DFT results

crystal & space group & method & result \\
\hline
CoZnGa & Pmmm & r2SCAN & mean Bader charge (Co) -0.36 e; mean Bader charge (Zn) 0.18 e; mean Bader charge (Ga) 0.18 e \\
Sn$_{4}$SBr$_{6}$ & C2/m & r2SCAN+rVV10 & mean Bader charge (Sn) 1.17 e; mean Bader charge (S) -0.99 e; mean Bader charge (Br) -0.61 e \\
YSc$_{2}$Se$_{3}$ & Immm & r2SCAN & mean Bader charge (Y) 1.70 e; mean Bader charge (Sc) 1.57 e; mean Bader charge (Se) -1.61 e \\
Sr$_{2}$LuOsO$_{6}$ & P2$_{1}$/c & r2SCAN & mean Bader charge (Sr) 1.62 e; mean Bader charge (Lu) 2.16 e; mean Bader charge (Os) 2.35 e; mean Bader charge (O) -1.29 e \\
Sr2LaRuO6 & P2_1/c, #14 & r2SCAN & mean Bader charge (Sr) 1.62 e; mean Bader charge (La) 2.07 e; mean Bader charge (Ru) 2.15 e; mean Bader charge (O) -1.24 e \\
NaTi3Bi5 & P6/mmm & r2SCAN+rVV10 & mean Bader charge (Na) 0.87 e; mean Bader charge (Ti) 0.91 e; mean Bader charge (Bi) -0.72 e \\
Rb$_{2}$NaInI$_{4}$ & P2/m & r2SCAN+rVV10 & mean Bader charge (Rb) 0.82 e; mean Bader charge (Na) 0.88 e; mean Bader charge (In) 0.63 e; mean Bader charge (I) -0.78 e \\
Ag$_{3}$AsSe$_{4}$ & P-43m & r2SCAN+rVV10 & mean Bader charge (Ag) 0.34 e; mean Bader charge (As) 0.66 e; mean Bader charge (Se) -0.42 e \\
Ga$_{2}$TaNb$_{2}$S$_{6}$ & R32 & r2SCAN+rVV10 & mean Bader charge (Ga) 0.63 e; mean Bader charge (Ta) 1.73 e; mean Bader charge (Nb) 1.56 e; mean Bader charge (S) -1.02 e \\
C$_{6}$H$_{6}$LaNO$_{8}$S & P-1 & r2SCAN+rVV10 & mean Bader charge (N) -0.71 e; mean Bader charge (H) 0.31 e; mean Bader charge (La) 2.34 e; mean Bader charge (C) 0.44 e; mean Bader charge (O) -1.27 e; mean Bader charge (S) 4.08 e \\
Sr$_{5}$RhAg$_{2}$ & C2/c & r2SCAN & mean Bader charge (Sr) 1.16 e; mean Bader charge (Rh) -2.19 e; mean Bader charge (Ag) -1.80 e \\
ordered GeTe$_{0.5}$Se$_{0.25}$S$_{0.25}$ & Fmm2 & r2SCAN+rVV10 & mean Bader charge (Ge) 0.57 e; mean Bader charge (Te) -0.38 e; mean Bader charge (Se) -0.69 e; mean Bader charge (S) -0.85 e \\
ordered Mg$_{0.5}$Cd$_{0.5}$Te & I-42d & r2SCAN+rVV10 & mean Bader charge (Mg) 1.60 e; mean Bader charge (Cd) 0.62 e; mean Bader charge (Te) -1.11 e \\
Co$_{5}$Pt$_{6}$Cu & Cmmm & r2SCAN & mean Bader charge (Co) 0.60 e; mean Bader charge (Pt) -0.55 e; mean Bader charge (Cu) 0.35 e \\
ordered K$_{0.5}$Na$_{0.5}$HgBr$_{3}$ & R-3 & r2SCAN+rVV10 & mean Bader charge (K) 0.84 e; mean Bader charge (Na) 0.87 e; mean Bader charge (Hg) 0.72 e; mean Bader charge (Br) -0.52 e \\
Au$_{14}$InSb & Amm2 & r2SCAN & mean Bader charge (Au) -0.10 e; mean Bader charge (In) 0.87 e; mean Bader charge (Sb) 0.57 e \\
AgCrSnSe$_{4}$ & Imma & r2SCAN & mean Bader charge (Ag) 0.35 e; mean Bader charge (Cr) 1.28 e; mean Bader charge (Sn) 1.37 e; mean Bader charge (Se) -0.75 e \\
Ag$_{3}$TeI & R3 & r2SCAN+rVV10 & mean Bader charge (Ag) 0.22 e; mean Bader charge (Te) -0.29 e; mean Bader charge (I) -0.36 e \\
C9H18ClNO2 & P21 & r2SCAN+rVV10 & mean Bader charge (C) 0.27 e; mean Bader charge (H) 0.10 e; mean Bader charge (O) -1.20 e; mean Bader charge (N) -1.15 e; mean Bader charge (Cl) -0.77 e \\
Sr$_{2}$PtAu$_{3}$In$_{4}$ & P-4m2 & r2SCAN & mean Bader charge (Sr) 1.47 e; mean Bader charge (Pt) -1.13 e; mean Bader charge (Au) -1.14 e; mean Bader charge (In) 0.40 e \\
ScNiPt$_{6}$ & P4/mmm & r2SCAN & mean Bader charge (Sc) 1.71 e; mean Bader charge (Ni) 0.59 e; mean Bader charge (Pt) -0.38 e \\
ZrRhPtIn & I-4m2 & r2SCAN & mean Bader charge (Zr) 1.72 e; mean Bader charge (Rh) -0.84 e; mean Bader charge (Pt) -1.32 e; mean Bader charge (In) 0.44 e \\
Sc$_{2}$Ga$_{2}$Al & Fdd2 & r2SCAN & mean Bader charge (Sc) 1.45 e; mean Bader charge (Ga) -1.58 e; mean Bader charge (Al) 0.27 e \\
PtGaCrO$_{6}$ & P4$_{2}$nm & r2SCAN & mean Bader charge (Pt) 1.84 e; mean Bader charge (Ga) 2.05 e; mean Bader charge (Cr) 2.14 e; mean Bader charge (O) -1.00 e \\
BiCl2F & Immm & r2SCAN+rVV10 & mean Bader charge (Bi) 1.96 e; mean Bader charge (Cl) -0.60 e; mean Bader charge (F) -0.77 e \\
AgRhF$_{7}$ & Pnma & r2SCAN & mean Bader charge (Ag) 1.34 e; mean Bader charge (Rh) 2.29 e; mean Bader charge (F) -0.52 e \\
NiRh$_{4}$Pt$_{4}$ & I4/mmm & r2SCAN & mean Bader charge (Ni) 0.47 e; mean Bader charge (Rh) 0.14 e; mean Bader charge (Pt) -0.26 e \\
Sc4Ru3Rh & I4/mmm & r2SCAN & mean Bader charge (Sc) 1.50 e; mean Bader charge (Ru) -1.49 e; mean Bader charge (Rh) -1.52 e \\
Ba$_{8}$RhAg$_{2}$ & C2/m & r2SCAN+rVV10 & mean Bader charge (Ba) 0.58 e; mean Bader charge (Rh) -1.92 e; mean Bader charge (Ag) -1.35 e \\
BaIn$_{2}$Te$_{2}$S$_{2}$ & Cccm & r2SCAN+rVV10 & mean Bader charge (Ba) 1.50 e; mean Bader charge (In) 1.08 e; mean Bader charge (Te) -0.78 e; mean Bader charge (S) -1.05 e \\
C$_{18}$H$_{8}$B$_{2}$N$_{4}$O$_{4}$ & P-1 & r2SCAN+rVV10 & mean Bader charge (C) 0.35 e; mean Bader charge (H) 0.10 e; mean Bader charge (B) 1.54 e; mean Bader charge (O) -1.36 e; mean Bader charge (N) -1.18 e \\
Ti6Ge2As & P-62m & r2SCAN & mean Bader charge (Ti) 1.02 e; mean Bader charge (Ge) -1.96 e; mean Bader charge (As) -2.17 e \\